Q: What does PBEsol give for Zn2SeO [P-4m2]?
A: The C33 is 97.71 GPa, the C44 is 35.49 GPa, the Voigt-Reuss-Hill Poisson ratio ν_VRH is 0.352, the longitudinal acoustic velocity (polycrystalline average) is 4.857 km/s, the polycrystalline transverse sound velocity is 2.324 km/s and the θD^el is 306.7 K.

Q: What does PET-OMat-S (machine-learned potential) give for Ca2In3Cu2 [C2/m]?
A: The bulk modulus K is 48 GPa.

Q: What does PBEsol give for LiBi [R3̄m] (remark: doubtful)?
A: The relative total energy (P4/mmm phase taken as zero) is 45.91 meV per atom.

Task: estimate the HSE06+D3(BJ) result for Li₂HfBr₆ [P3̄1m].
Answer: theoretical direct gap Eg,dir 4.391 eV and hole conductivity effective mass (directional harmonic mean) 0.931 m_0

Task: estimate the r²SCAN result for CsK₂Ag₃C₆ [C2/m].
Answer: hole conductivity effective mass (directional harmonic mean) 0.988 m_0

Q: What does HSE06 give for ScInGa₂N₄ [P4/mmm]?
A: The theoretical energy band gap is 0.00 eV.

Task: estimate the optB88-vdW result for RbCrSnSe₄ [P1] (P1 order with 67% unlike pairs) (remark: doubtful: it includes the strain energy of another functional's geometry).
Answer: total energy with respect to the Pm-ordered phase 3.271 meV per atom

Task: estimate the PBEsol result for KNaThCl6 [Cm].
Answer: hole conductivity effective mass (directional harmonic mean) 4.036 m_0

Q: What does r²SCAN give for VNi2Zn3 [P4/mmm]?
A: The DOS near EF (about ±0.2 eV) is 0.555 states/eV per atom.

Q: What does HSE06+D3(BJ) give for Sn₃S₂Se₂Te₂ [P3̄m1] (P3m1 order with 17% unlike pairs)?
A: The DOS near EF (about ±0.4 eV) is 0.158 states/eV per atom.

Task: estimate the LAK result for SnC [P-4m2].
Answer: E_form 1.29 eV per atom

Q: What does r²SCAN give for TaCrIrNi [Pmmm] (remark: doubtful)?
A: The lowest zone-center optical phonon frequency (negative if imaginary) is 136.2 cm-1.